First-principles data

amorphous InGaZnO4 of low density (5.53 g/cm³), O atom (bonded to 2 Ga and 1 Zn; 3.69 Å from the defect) at interstitial H (charge -1; as H on metal; nearest metals Zn at 1.6 Å, Ga at 2.0 Å, Zn at 3.0 Å, Zn at 3.1 Å and In at 3.2 Å) | HSE06 on r²SCAN geometries (remark: such values missed their lab check; a learned potential made the glass; usually not the lowest form at this charge) | ¹⁷O quadrupole coupling constant (C_Q) 4.39 MHz